MgZnSe2 (space group P-4m2), Hf substitutional on Zn, ordered alloy, chemical potentials referenced to the elemental phases
functional: rev-vdW-DF2 with HSE06 band edges
remark: not checked against measurements
formation energy for EF in the middle of the band gap: 0.07 eV
defect charge state q (EF at midgap): 2 e

Ga3AlP4 (space group P-43m), In on Ga's site, an ordered alloy, with the pure elements as reservoirs
functional: r2SCAN with HSE06 band edges
remark: not checked against measurements
formation energy for EF in the middle of the band gap: 0.48 eV
defect charge state q (EF at midgap): 0.00 e

Zn2SnO4 (space group P4122), interstitial Si, with the pure elements as reservoirs
functional: r2SCAN with HSE06 band edges
remark: a lower state may be missing; the guest may have taken a host atom's site; an unsure finite-size correction; not checked against measurements
formation energy for EF in the middle of the band gap: -3.76 eV
defect charge state q (EF at midgap): 4 e

zinc-blende AlP (space group F-43m), Re on Al's site, with the pure elements as reservoirs
functional: r2SCAN with HSE06 band edges
remark: not checked against measurements
formation energy for EF in the middle of the band gap: 3.43 eV
defect charge state q (EF at midgap): 0.00 e

tetragonal lead titanate (space group P4mm), C substitutional on O, substitutional on Wyckoff site 2c, surrounded by 2 titanium atoms at a mean 1.97 Å, atoms taken from and returned to the pure elements
functional: rev-vdW-DF2 with HSE06 band edges
remark: not checked against measurements
formation energy for EF in the middle of the band gap: 6.80 eV
defect charge state q (EF at midgap): 4 e

Al8SbAs7 (space group F-43m), interstitial Ta atom, ordered alloy, chemical potentials referenced to the elemental phases
functional: hybrid DFT (HSE06)
remark: a lower state may be missing; a hybrid suits this metal reservoir poorly; not checked against measurements
formation energy for EF in the middle of the band gap: 3.21 eV
defect charge state q (EF at midgap): 2 e
defect formation energy ΔHD,q (q = +2, EF = EV): 1.55 eV
defect formation energy ΔHD,q (q = +1, EF = EV): 2.44 eV
defect formation energy ΔHD,q (q = 0, EF = EV): 3.80 eV

α-quartz germanium dioxide (space group P3121), interstitial K atom, chemical potentials referenced to the elemental phases
functional: r2SCAN with HSE06 band edges
remark: a lower state may be missing; not checked against measurements
formation energy for EF in the middle of the band gap: -1.76 eV
defect charge state q (EF at midgap): 1 e

zinc-blende ZnS (space group F-43m), interstitial Si, with the pure elements as reservoirs
functional: r2SCAN with HSE06 band edges
remark: a lower state may be missing; the guest may have taken a host atom's site; not checked against measurements
formation energy for EF in the middle of the band gap: 4.51 eV
defect charge state q (EF at midgap): 2 e

Ge4Se3S (space group P-1), Ir on Ge's site, an ordered alloy, on the 2i site with 1 S + 2 Se neighbours at a mean 2.53 Å, with the pure elements as reservoirs
functional: rev-vdW-DF2 with HSE06 band edges
remark: not checked against measurements
formation energy for EF in the middle of the band gap: 1.43 eV
defect charge state q (EF at midgap): -1 e

alpha-Ga2O3 (space group R-3c), Ir on Ga's site, with the pure elements as reservoirs
functional: r2SCAN with HSE06 band edges
remark: not checked against measurements
formation energy for EF in the middle of the band gap: 3.89 eV
defect charge state q (EF at midgap): 1 e

1T-hafnium disulfide (space group P-3m1), Cd substitutional on Hf, chemical potentials referenced to the elemental phases
functional: hybrid DFT (HSE06)
remark: a hybrid suits this metal reservoir poorly; not checked against measurements
formation energy for EF in the middle of the band gap: 5.64 eV
defect charge state q (EF at midgap): -2 e
defect formation energy ΔHD,q (q = 0, EF = EV): 6.54 eV
defect formation energy ΔHD,q (q = -2, EF = EV): 7.51 eV

AlSb (aluminum antimonide), Au substitutional on Al, chemical potentials referenced to the elemental phases
functional: hybrid DFT (HSE06)
remark: not checked against measurements
formation energy for EF in the middle of the band gap: 1.47 eV
defect charge state q (EF at midgap): -2 e
defect formation energy ΔHD,q (q = 0, EF = EV): 1.94 eV
defect formation energy ΔHD,q (q = -1, EF = EV): 2.39 eV
defect formation energy ΔHD,q (q = -2, EF = EV): 3.22 eV

Si2CN4 (silicon carbodiimide nitride) (space group Aea2), Cr substitutional on Si, chemical potentials referenced to the elemental phases
functional: rev-vdW-DF2 with HSE06 band edges
remark: not checked against measurements
formation energy for EF in the middle of the band gap: 2.87 eV
defect charge state q (EF at midgap): 0.00 e

cadmoselite (cadmium selenide), vanadium substitutional on Cd, chemical potentials referenced to the elemental phases
functional: r2SCAN+rVV10 with HSE06 band edges
remark: not checked against measurements
formation energy for EF in the middle of the band gap: -0.12 eV
defect charge state q (EF at midgap): 1 e

GaSb (gallium antimonide), Ag substitutional on Ga, chemical potentials referenced to the elemental phases
functional: rev-vdW-DF2 with HSE06 band edges
remark: an unsure finite-size correction; not checked against measurements
formation energy for EF in the middle of the band gap: 1.35 eV
defect charge state q (EF at midgap): -2 e

Al4Sb3As (space group P-43m), interstitial Fe atom, ordered alloy, chemical potentials referenced to the elemental phases
functional: r2SCAN+rVV10 with HSE06 band edges
remark: a lower state may be missing; not checked against measurements
formation energy for EF in the middle of the band gap: 1.73 eV
defect charge state q (EF at midgap): 1 e

MgZnO2 (space group Pmc21), Ba on Zn's site, an ordered alloy, with the pure elements as reservoirs
functional: hybrid DFT (HSE06)
remark: not checked against measurements
formation energy for EF in the middle of the band gap: -0.25 eV
defect charge state q (EF at midgap): 0.00 e
defect formation energy ΔHD,q (q = +1, EF = EV): -0.48 eV
defect formation energy ΔHD,q (q = 0, EF = EV): -0.25 eV

As2Se3 (space group C2/m), Gd on As's site, on the 4i site with 6 Se neighbours at a mean 2.68 Å, with the pure elements as reservoirs
functional: r2SCAN+rVV10 with HSE06 band edges
remark: the guest's 4f shell is frozen; not checked against measurements
formation energy for EF in the middle of the band gap: -4.65 eV
defect charge state q (EF at midgap): 0.00 e

InAlP2 (space group P-4m2), Sc on In's site, with the pure elements as reservoirs
functional: r2SCAN with HSE06 band edges
remark: not checked against measurements
formation energy for EF in the middle of the band gap: -1.26 eV
defect charge state q (EF at midgap): 0.00 e

galena (PbS) (space group Fm-3m), interstitial Ar, with the pure elements as reservoirs
functional: rev-vdW-DF2 with HSE06 band edges
remark: a lower state may be missing; not checked against measurements
formation energy for EF in the middle of the band gap: 3.31 eV
defect charge state q (EF at midgap): 0.00 e

orthorhombic antimony selenide (space group Pnma), interstitial Si atom, chemical potentials referenced to the elemental phases
functional: rev-vdW-DF2 with HSE06 band edges
remark: a lower state may be missing; not checked against measurements
formation energy for EF in the middle of the band gap: 0.08 eV
defect charge state q (EF at midgap): 2 e

rhombohedral bismuth selenide, In substitutional on Bi, chemical potentials referenced to the elemental phases
functional: rev-vdW-DF2 with HSE06 band edges
remark: not checked against measurements
formation energy for EF in the middle of the band gap: -0.20 eV
defect charge state q (EF at midgap): 0.00 e

HfSiO4 (space group I41/amd), W on Si's site, with the pure elements as reservoirs
functional: r2SCAN with HSE06 band edges
remark: not checked against measurements
formation energy for EF in the middle of the band gap: 5.55 eV
defect charge state q (EF at midgap): 1 e

stibnite Sb2S3 (space group Pnma), I on S's site, on the 4c site with 3 Sb neighbours at a mean 2.63 Å, with the pure elements as reservoirs
functional: rev-vdW-DF2 with HSE06 band edges
remark: not checked against measurements
formation energy for EF in the middle of the band gap: 0.29 eV
defect charge state q (EF at midgap): 1 e